Simulation summary

When the (10-10) surface of TiCu2 (P6/mmm) (3.6 Å film) is calculated with optB86b-vdW, the DOS within ~0.2 eV of E$_F$ is 1.340 states/eV per atom.
When a (110)-oriented surface of TaMo (Pmmm) (d$_{slab}$ = 11.7 Å) is calculated with PBEsol, the workfunction is 4.08 eV.